Calculated properties

| Crystal | Functional | Remark | Interface separation energy [J m-2] |
|---|---|---|---|
| film of 3C-Ag(111) on orthorhombic GeSe(100) | r2SCAN+rVV10 | this method failed a lab check: work of separation | 0.897 |